First-principles data

Within r2SCAN+rVV10, the reaction NH3(g) + CH3* → NH2* + CH4(g) (exchange with a surface group; the molecule's H atom bonds to the surface group's C atom, and the rest of the molecule stays on the surface) at a surface Ga atom on In0.25Ga0.75N (10-10) surface, otherwise clean (with an H-terminated N neighbour, 1.39 nm² supercell) (remark: one random arrangement of the alloy) is found to have a change in zero-point energy on adsorption, before reaction of 0.13 eV and a ZPE(separated products) − ZPE(separated reactants) of 0.00 eV. Within r2SCAN+rVV10, the reaction SiH2I2 → SiH2I* + I* (dissociative adsorption) on bare Si(100), with buckled dimers (p(2×2)) (1.18 nm² cell) is found to have a ZPE contribution to the adsorption energy of the intact reactant of 0.01 eV and a ZPE correction to ΔE_r, separated reactants → product of 0.02 eV. Within r2SCAN+rVV10, the reaction ZrCl4 → ZrCl3* + Cl* (dissociative adsorption) on bare β-Si3N4(0001) (1.50 nm² cell) is found to have a ZPE contribution to the adsorption energy of the intact reactant of 0.08 eV. The etch step (*O)2Si(OH)2 + H2O(g) → (*O)Si(OH)3 + *OH (H2O breaking the Si-O back bond, with a neighbouring group of the surface as the proton's relay; once the site has reacted with 1 H2O) on a-SiO2 with a free-OH surface coverage of 1.4 groups/nm² (reacting Si initially has O nearest neighbors at 1.61, 1.63, 1.63 and 1.64 Å and loses its bond to the one at 1.63 Å, 1.45 nm² cell) was studied in r2SCAN+rVV10 (remark: one patch of a glass that a learned potential made; one site of one small amorphous model; the surface is metastable, as it has a lower form), where its change in zero-point energy upon adsorption, before reaction equals 0.11 eV. Within r2SCAN+rVV10, the reaction AlMe3 → AlMe2* + Me* (dissociative adsorption) on clean Cu(100) (periodic surface cell, 1.01 nm²) is found to have a change in zero-point energy on adsorption, before reaction of 0.01 eV and a change in the product's energy relative to the separated reactants on including ZPE of -0.01 eV. Within r2SCAN+rVV10, the etch step Cl(g) → Cl (on the site's own Si), with the surface's Ge-Si parted (the first reaction of Cl• near the Si-Si back bond of (*Ge)(*Si)SiCl2; once the site has reacted with 1 Cl2) on Si0.5Ge0.5(100) (2×1) reconstruction with one Cl on each atom of the dimers (1.22 nm^2 surface supercell) (remark: includes the strain of a crowded layer; one random arrangement of the alloy; without the halogen atom's spin-orbit coupling) is found to have a ZPVE correction to the adsorption energy before reaction of 0.01 eV and a zero-point correction to ΔE_r, infinitely separated reactants to product of 0.03 eV. Within r2SCAN+rVV10, the etch step *HfBr + HBr(g) → *HfBr-Br + H (on 1 O), where Br is shared with Hf (HBr splitting its H-Br bond; once the site has reacted with 1 HBr) on clean monoclinic HfO2(-111) surface (1.31 nm^2 surface supercell) is found to have a ZPVE correction to the adsorption energy before reaction of 0.03 eV. Within r2SCAN+rVV10, the reaction Ga(CH3)3(g) → Ga(CH3)2* + CH3* (dissociative adsorption; Ga(CH3)2 goes to the N atom and CH3 to the Ga atom) at two bonded surface atoms (bare Ga and bare N) on bare GaN(10-10) with an in-plane strain of −1.5% (periodic surface cell, 1.28 nm²) is found to have a change in zero-point energy on adsorption, before reaction of 0.05 eV and a change in the product's energy relative to the separated reactants on including ZPE of 0.07 eV.